First-principles data

amorphous InGaZnO4 (cooled at 3 K/ps), O atom (bonded to 1 In, 1 Ga and 1 Zn at 1.87 to 2.09 Å), defect-free, quenched sample 7
functional: r²SCAN with semicore states
remark: such values missed their lab check; a learned potential made the glass
¹⁷O quadrupole coupling constant (C_Q): 4.38 MHz